First-principles data

Crystal; Case; Functional; Remark; Result
Si–O bond cleavage in SiF3-OSi(OH)3 (a cluster model of SiO2) by F⁻ in aqueous solution; 4 further explicit waters, etchant at 1 mol/L, associative path; ωB97M-V/SMD//B3LYP-D4; this method missed its lab check; "Gibbs free energy of the reactant complex relative to the separated reactants at 25 °C 0.4 kJ mol⁻¹; G_rel of the 1st TS (forming Si–F bond, 25 °C, zero at separated reactants) 3.5 kJ mol⁻¹; free-energy difference at 25 °C (first intermediate, an adduct, minus separated reactants) -45.2 kJ mol⁻¹; free energy of the second transition state (formation of the Si–O bond) relative to the isolated reactants at 25 °C -29.4 kJ mol⁻¹; ΔG of the second intermediate vs. separated reactants (adduct, 25 °C) -43.5 kJ mol⁻¹; free energy of adduct intermediate IM3 with respect to the isolated reactants at 25 °C -5.2 kJ mol⁻¹"
aqueous cleavage of the Ti-N bond of Ti(OOH)(OH)2-NHTi(OH)3 (a cluster model of titanium nitride in peroxide) by HF with H3O⁺; 3 further explicit waters, etchant at 1 mol/L, its parts already together, a path on which the metal first binds the new group; ωB97M-V/SMD//B3LYP-D4; "this method missed its lab check; includes the metal's uptake of water; the metal may hold too few waters; forms with a further bridge, which can be much lower, were left out"; "Gibbs free energy of the reactant complex relative to the separated reactants at 25 °C -60.2 kJ mol⁻¹; G_rel of the 1st TS (forming Ti–F bond, 25 °C, zero at separated reactants) -29.8 kJ mol⁻¹; Gibbs free energy of the intermediate (bond intact, new non-water ligand on the metal) relative to the separated reactants at 25 °C -93.1 kJ mol⁻¹; G(TS2) − G(separated reactants) for the Ti–N bond-breaking step at 25 °C -61.2 kJ mol⁻¹; Gibbs free energy of the product complex relative to the separated reactants at 25 °C -176.3 kJ mol⁻¹"
aqueous reaction of the HF2⁻ ion with Ti(OH)3-NHTi(OH)3 (a model cluster for the oxidised surface of titanium nitride) that breaks the Ti–N bond; 3 further explicit waters, etchant at 1 mol/L, a path on which the metal first binds the new group; LC-ωPBE-D3(BJ)/SMD//B3LYP-D4; "this method missed its lab check; includes the metal's uptake of water; the metal may hold too few waters; forms with a further bridge, which can be much lower, were left out"; "Gibbs free energy of the reactant complex relative to the separated reactants at 25 °C -24.0 kJ mol⁻¹; G_rel of the 1st TS (forming Ti–F bond, 25 °C, zero at separated reactants) -11.1 kJ mol⁻¹; ΔG for forming the first intermediate, with the bond unbroken and a new non-water ligand on the metal, from the separate reactants at 25 °C -54.0 kJ mol⁻¹; free energy of the third transition state (Ti-N bond breaking) with respect to the isolated reactants at 25 °C -60.1 kJ mol⁻¹"
aqueous-phase scission of the silicon–nitrogen bond in SiF3-NHBH2 (a molecular model for SiBN) by HF; 3 further explicit waters, etchant at 1 mol/L, associative path; ωB97M-V/C-PCM//B3LYP-D4; this method missed its lab check; "Gibbs free energy of the reactant complex relative to the separated reactants at 25 °C 31.3 kJ mol⁻¹; ΔG(separated reactants → TS1) for Si-F formation with 2 H transfers at 25 °C 39.4 kJ mol⁻¹; free-energy difference at 25 °C (first intermediate, an adduct, minus separated reactants) 22.5 kJ mol⁻¹; relative Gibbs energy of TS2 (2 H transfers, 25 °C, separated reactants = 0) 54.9 kJ mol⁻¹; ΔG of the second intermediate vs. separated reactants (adduct, 25 °C) 21.9 kJ mol⁻¹; Gibbs free energy of the product complex relative to the separated reactants at 25 °C -26.0 kJ mol⁻¹"